Simulation summary

We ran r2SCAN, from the optical spectrum on CrLi2N12Ti9 (space group Cmmm, no. 65) (wavelength: 633, thickness: 10) and found that its free-carrier plasma energy is 3.76 eV.
When Cs3GeK (space group I-43m, no. 217) (wavelength: 555, thickness: 200) is calculated with r2SCAN, from the optical spectrum, the free-carrier plasma energy is 1.54 eV.
When ScZr7N8 (space group P-6m2) is calculated with r2SCAN+rVV10, from the optical spectrum, the free-carrier plasma energy is 3.86 eV.
When InS4Sc2 (space group Fd-3m, no. 227) is calculated with r2SCAN, from the optical spectrum, the free-carrier plasma energy is 2.53 eV.
When Lu5N8TiZr2 (space group C2/m, no. 12) is calculated with r2SCAN, from the optical spectrum, the free-carrier plasma energy is 5.26 eV.
We ran r2SCAN, from the optical spectrum on Al4Fe3N16Ti9 (space group P3m1, no. 156) (wavelength: 555, thickness: 200) and found that its free-carrier plasma energy is 2.48 eV.
When AgLiMgPdSb2 (space group Pmm2, no. 25) is calculated with r2SCAN+rVV10, from the optical spectrum, the free-carrier plasma energy is 5.54 eV.
We ran r2SCAN, from the optical spectrum on Te4Zr5 (space group I4/m, no. 87) and found that its free-carrier plasma energy is 2.49 eV.